Calculated properties

formula; symmetry; case; theory; remark; ¹⁴N principal hyperfine coupling constant (smallest in magnitude) [MHz]; principal component of A(¹⁴N) with the second-largest magnitude [MHz]; principal ¹⁴N hyperfine coupling constant of largest magnitude [MHz]; core-polarization contribution to the ¹⁴N isotropic hyperfine coupling constant [MHz]
wurtzite AlN; -; pair made of a Ge-for-Al substitution and a Be-for-Al substitution (Ge_{Al}–Be_{Al}), charge +1, spin 1/2, about C1 symmetry, nucleus: N with 4 Al at 1.89 to 1.90 Å, 2.88 Å from the atom with the most spin; HSE; -; 1.09; 1.13; 8.64; -2.34
wurtzite GaN; P6₃mc; pair made of a N-site vacancy and an O-for-N substitution (V_{N}–O_{N}), charge +1, spin 1/2, about Cs symmetry, nucleus: N with 4 Ga at 1.93 to 1.97 Å, 3.61 Å from the atom with the most spin, mean of 2 alike; HSE; -; 11.9; 12.0; 15.2; -0.76
cubic BN; -; pair made of a N-site vacancy and a S-for-N substitution (V_{N}–S_{N}), charge +1, spin 1/2, about Cs symmetry, nucleus: N with 4 B at 1.54 to 1.56 Å, 3.15 Å from the atom with the most spin, mean of 2 alike; HSE; a lower, rearranged state exists; 8.66; 8.74; 12.3; -0.82